Computed values

GGA-PBEsol gives Cr2ZnN (P6_3/mmc) a shear modulus of 97 GPa and a Young's modulus of 239 GPa.

r2SCAN+U predicts that Fe9F31 (P1) has a shear modulus of 32 GPa and a Young's modulus of 74 GPa.

r²SCAN predicts that CuBS2 (C222) has a shear modulus of 69 GPa and a Young's modulus of 174 GPa.

GGA-PBEsol gives Ti7Co3Zn2C7 (P4/mmm) a shear modulus of 141 GPa and a Young's modulus of 352 GPa.